Within r²SCAN-D4//ωB97X-D3(BJ), the gas-phase dissociation GaMe(SMe) → Ga(SMe) + CH3 (remark: not checked against measurements) is found to have a D_0 of 1.21 eV.
Within B2GP-PLYP-D3(BJ)//ωB97X-D3(BJ), the dissociation of gaseous Ta(OH) into Ta and OH (remark: not checked against measurements; includes a large, rough spin-orbit shift; spin-contaminated; an atom's spin-orbit lowering may be too small) is found to have a D_0 of 4.69 eV.
InCl<sub>2</sub>(PH<sub>3</sub>)(g) dissociating to InCl<sub>2</sub>(g) and PH<sub>3</sub>(g) was studied in PBE0-D3(BJ)//ωB97X-D3(BJ) (remark: not checked against measurements), where its D_0 equals 0.48 eV.
the removal of one fluorine atom from an isolated CFI molecule to leave CI was studied in PBE0-D3(BJ)//ωB97X-D3(BJ) (remark: not checked against measurements), where its D_0 equals 4.90 eV.
the removal of one hydrogen atom from an isolated AsH(NH<sub>2</sub>) molecule to leave As(NH<sub>2</sub>) was studied in PBE0-D3(BJ)//ωB97X-D3(BJ) (remark: not checked against measurements; a ground state's spin is unsure), where its D_0 equals 2.83 eV.
Within ωB97M-V//ωB97X-D3(BJ), the gas-phase dissociation InCl2(StBu) → InCl(StBu) + Cl (remark: not checked against measurements) is found to have a D_0 of 3.85 eV.
the gas-phase dissociation GaMe2(OSiMe3) → GaMe2 + OSiMe3 was studied in r²SCAN-D4//ωB97X-D3(BJ) (remark: not checked against measurements), where its D_0 equals 4.64 eV.
Within PBE0-D3(BJ)//ωB97X-D3(BJ), the gas-phase dissociation C6H5I → Ph + I (parent molecule: iodobenzene) (remark: not checked against measurements) is found to have a D_0 of 2.85 eV.